Computed values

Within BEEF-vdW, As at the Si position (As_Si) (6-fold site) in TiTaSi (space group P31m) (1 out of 9) (remark: doubtful: it includes the strain energy of another functional's geometry) is found to have a ΔE_sub of 0.22 eV.

the (112̄0) ordered In₀.₄Al₀.₆P surface (space group R3m) (film 6.0 angstroms in thickness) was studied in DFT (r2SCAN) (remark: doubtful: it includes the strain energy of another functional's geometry), where its E_surf equals 0.91 J/m².

A (001)-oriented film of Pb₂RuBiO₆ (thickness ≈ 8 Å, indices referred to the ordered cell, Ba substituted for the outermost Pb) was studied in DFT-LDA, where its highest spin magnetic moment among all atomic sites equals 1.669 μB.

Within DFT (r2SCAN), Co at the Cu position (Co_Cu) in BaCu₂O₂ (space group I4₁/amd) (1 out of 12) is found to have an a of 5.738 Å, a lattice parameter c of 10.03 Å, an average of the 2 shortest interatomic distances from the doping site of 1.810 Å and a lattice volume change on a per-atom basis of 0.227 %.

Within LAK, NaBGeO₄ (space group I4̄) (remark: doubtful) is found to have a directionally averaged hole effective mass (harmonic mean) of 2.592 m_0.

Within rev-vdW-DF2, a neutral Mo-on-Te antisite in W3MoS6Te2 (space group P-6m2) (36-atom cell) (remark: doubtful: the moment doesn't fit the electron count, so bands are partly filled on this k-mesh) is found to have a total magnetization of the cell of 1.642 μB and a highest spin magnetic moment among all atomic sites of 0.739 μB.

The neutral Al vacancy (V_Al) in Ga₆Al₂As₇Sb (space group Pmm2) (32-atom host supercell) was studied in DD-PBE0 (remark: doubtful), where its calculated widest DOS gap near the Fermi level E_F equals 0.670 eV, its total magnetization of the cell equals 0.246 μB and its highest spin magnetic moment among all atomic sites equals 0.028 μB.

Within hybrid DFT (HSE06), ordered Sn₀.₆Si₀.₁Ge₀.₃ (space group Imm2) is found to have a calculated energy band gap of 0.00 eV.

the (010) RbAu₂PSe₄ surface (space group I222) (film 12.0 angstroms in thickness) was studied in HISS (remark: doubtful: it includes the strain energy of another functional's geometry), where its E_surf equals 0.08 J/m².

Within HSE12s, the (010) K₂VCl₃F surface (space group Immm) (film 12.2 angstroms in thickness) (remark: not the ground state) is found to have an ionization energy of 4.88 eV.

Zr₂Ta₃Ge₄ (space group P2₁/c) was studied in optB86b-vdW, where its density of states within about 0.4 eV of the Fermi energy equals 0.372 states/eV per atom.

La3RhPt2In3 (space group P31m) was studied in HISS, where its density of states within about 0.4 eV of the Fermi energy equals 0.573 states/eV per atom.

MgCd₂O₃ (space group Cmc2₁) was studied in hybrid DFT (HSE06), where its calculated widest DOS gap near the Fermi level E_F equals 2.274 eV and its calculated E_gap (HOMO-LUMO) equals 2.274 eV.

Within DFT (PBEsol), the (112̄0) BeZn₄S₅ surface (space group R3m) (film 5.6 angstroms in thickness) is found to have an ionization energy of 6.11 eV.

Within r2SCAN+rVV10, a neutral Rb vacancy in Rb2KPdF6 (space group I4/m) (30-atom cell) is found to have a density of states within about 0.4 eV of the Fermi energy of 0.336 states/eV per atom.

SrIn5 (space group P6/mmm) was studied in HSEsol, where its calculated energy band gap equals 0.00 eV.

The (10-10) surface of Cs3F2Cl (space group P-3m1) (7.6 Å film) was studied in r2SCAN+rVV10, where its electron affinity equals 0.82 eV.

Cd at the In position (Cd_In) (site 2 of 3) in In₃Al₄As₅Sb₂ (space group Cm) (1 out of 9) was studied in DFT-LDA (remark: doubtful: it includes the strain energy of another functional's geometry), where its ΔE_sub equals 0.76 eV.

A neutral H interstitial defect (Hᵢ) in Ba₂Mn₂As₂O (space group C2/m) (28-atom host supercell) was studied in DD-r2SCANH, where its calculated widest DOS gap near the Fermi level E_F equals 0.952 eV, its calculated E_gap (HOMO-LUMO) equals 0.952 eV, its total magnetization of the cell equals 1 μB and its highest spin magnetic moment among all atomic sites equals 3.938 μB.

Within DFT (r2SCAN), the neutral Ga vacancy (V_Ga) in GaAl₃As₂P₂ (space group Pm) (32-atom host supercell) is found to have a mean outward NN displacement Δr around the defect of 0.026 Å and a largest host-atom relaxation distance of 0.090 Å.

Cu3NiTe3Se (space group R3m) was studied in DFT (r2SCAN), where its compression modulus equals 31 GPa.

Co₂Os₂Ga (space group Cm) was studied in DFT-LDA, where its density of states within about 0.4 eV of the Fermi energy equals 1.105 states/eV per atom.

Co at the Fe position (Co_Fe) in LiSr₂Fe₂N₃ (space group C2/c) (1 out of 8) was studied in hybrid DFT (HSE06), where its a equals 6.610 Å, its lattice constant b equals 11.44 Å, its lattice parameter c equals 6.613 Å, its average of the 3 shortest interatomic distances from the doping site equals 1.920 Å and its lattice volume change on a per-atom basis equals -0.385 %.

Within OFR2, V₂Ru₅Ir (space group Amm2) is found to have a density of states within about 0.4 eV of the Fermi energy of 1.128 states/eV per atom.